Computed values

Crystal  Symmetry  Case  Method  Remark  Work function Φ [eV]
CaMgGa2Al  I-4m2  (100) surface, 4.2 Å film  HSE06 hybrid DFT  doubtful  3.31
PdIr4Nb5(1 0 1)  P4/mmm  d_slab = 11.2 Å  DFT (PBEsol)  -  4.24
Ga3Pt2Sc3  -  slab cut parallel to the (10-10) plane, roughly 12 angstroms thick, using the ordered phase's crystallographic axes, outermost platinum atoms replaced by iridium  HSE06 hybrid DFT  -  3.33
Pt7Cu4  P-1  (010) surface, 9.2 Å film  HSE06 hybrid DFT  -  5.05
In2ZnLaMg(1 0 0)  I-4m2  d_slab = 9.0 Å  BLYP  -  2.90
AuTi  -  slab cut parallel to the (100) plane, thickness ~14 Å, Cu replacing the outermost Au atoms  SOGGA  -  4.08
CuI2Br(1 1 0)  P21/m  d_slab = 11.2 Å  v2-sregTM  doubtful: a missing or small moment may come from starting with too little spin, or none  6.18
AlNiTi2(1 0 0)  I4/mmm  d_slab = 8.2 Å  HSEsol  -  4.27
Pt2RuSc3(10-10)  P-3m1  d_slab = 15.8 Å  r²SCAN+SOC  -  3.58
Nb9Ta(1 0 1)  P4/mmm  d_slab = 6.4 Å  HISS  -  3.53
Al3Cu2Rh(11-20)  P-3m1  d_slab = 6.3 Å  HISS  -  4.89
Pd3Ca2(1 0 0)  P4/mbm  d_slab = 10.5 Å  HSE06 hybrid DFT  -  2.97
CrWB2(1 1 0)  I41md  d_slab = 5.3 Å  r2SCAN meta-GGA  -  4.86
SnSb3Te6  Cm  2D sheet, layer count 1  r²SCAN+D3(BJ)  -  4.87
AlRu4Ta3(11-20)  R-3m  d_slab = 6.6 Å  r2SCAN meta-GGA  -  4.69
IrFe3  -  slab cut parallel to the (100) plane, ~8 Å thick ({0001} of the parent hexagonal lattice), outermost Fe replaced by Co  HSE06 hybrid DFT  doubtful  4.75
Cu3Ti(1 0 0)  Pmmn  d_slab = 6.4 Å  r²SCAN+D3(BJ)  -  4.61
GaNi2Mg  -  slab cut parallel to the (110) plane, thickness ~8 Å, In replacing the outermost Ga atoms  DFT-LDA  -  4.11
AlW4Ta5(1 1 0)  P4/mmm  d_slab = 9.2 Å  r²SCAN+SOC  -  4.90
Pt3GeBi5(10-10)  P31m  d_slab = 17.1 Å  HSE06 hybrid DFT  -  4.18
CuC2NH2Br  -  Te-on-Br substitution (Te_Br) in a sheet, 25% Te-doped  r2SCAN meta-GGA  doubtful  4.36
Mn2NiO8  -  Ru substituting for Mn in a sheet, 1 in 6  r2SCAN meta-GGA  doubtful  7.16
V2TiSe6  C2/m  2D sheet, layer count 1  HSE06+D3(BJ)  -  5.83
Pd3PtMg2(0 1 0)  Cmmm  d_slab = 6.1 Å  optPBE-vdW  -  4.61